With r²SCAN+rVV10, we obtain for an isolated Mo adatom on Al(111) whose top layer contains Ti at a fraction of 1/4 (remark: the added element's arrangement is assumed) a distance to the nearest Al atom (at the easiest hop's saddle) of 2.59 Å, a height above the clean surface's outermost atom (at the easiest hop's saddle) of 1.92 Å and a magnitude of its Hirshfeld spin moment (at the easiest hop's saddle) of 3.88 μB.